Simulation summary

DFT-r2SCAN predicts that S₆SiZn₄ (Cc) has a largest longitudinal e of 0.18 C/m², a largest longitudinal d of 2.2 pC/N, a largest shear d of 3.7 pC/N, a size of hydrostatic d of 0.4 pC/N, a largest longitudinal g of 24.6 mV m/N and a largest thickness coupling k2 of 0.3 %.

r2SCAN and HSE06 predicts that cubic B₇BrCu₃O₁₃ boracite has a largest longitudinal e of 0.62 C/m², a largest longitudinal d of 3.1 pC/N, a largest shear d of 5.4 pC/N, a size of hydrostatic d of 0.0 pC/N, a largest longitudinal g of 9.9 mV m/N and a largest thickness coupling k2 of 0.4 %.

DFT-r2SCAN predicts that Al₂Ca₄MgO₁₄Si₃ (P1) has a largest longitudinal e of 0.31 C/m², a largest longitudinal d of 3.4 pC/N, a largest shear d of 9.3 pC/N, a size of hydrostatic d of 2.1 pC/N, a largest longitudinal g of 36.4 mV m/N and a largest thickness coupling k2 of 0.6 %.

DFT-r2SCAN gives BBrO₃Pb₂ (P321) a largest longitudinal e of 0.04 C/m², a largest longitudinal d of 1.4 pC/N, a largest shear d of 8.0 pC/N, a size of hydrostatic d of 0.0 pC/N, a largest longitudinal g of 14.3 mV m/N and a largest thickness coupling k2 of 0.0 %.

DFT-r2SCAN gives NbCoGe (F-43m) a largest longitudinal e of 0.62 C/m², a largest longitudinal d of 2.9 pC/N, a largest shear d of 5.0 pC/N, a size of hydrostatic d of 0.0 pC/N, a largest longitudinal g of 10.2 mV m/N and a largest thickness coupling k2 of 0.4 %.

r2SCAN+rVV10 and r2SCAN predicts that MoS₄Se₄W₃ (P6̄m2) has a largest longitudinal e of 0.04 C/m², a largest longitudinal d of 0.2 pC/N, a largest shear d of 0.5 pC/N, a size of hydrostatic d of 0.0 pC/N, a largest longitudinal g of 1.9 mV m/N and a largest thickness coupling k2 of 0.0 %.

DFT-r2SCAN predicts that BaGa₂Mg₂N₄ (Cm) has a largest longitudinal e of 0.36 C/m², a largest longitudinal d of 2.0 pC/N, a largest shear d of 4.0 pC/N, a size of hydrostatic d of 0.3 pC/N, a largest longitudinal g of 14.1 mV m/N and a largest thickness coupling k2 of 0.4 %.

r2SCAN+U and HSE06 predicts that LaMnO₆SrTa (Pc) has a largest longitudinal e of 0.44 C/m², a largest longitudinal d of 2.3 pC/N, a largest shear d of 4.9 pC/N, a size of hydrostatic d of 1.5 pC/N, a largest longitudinal g of 9.5 mV m/N and a largest thickness coupling k2 of 0.3 %.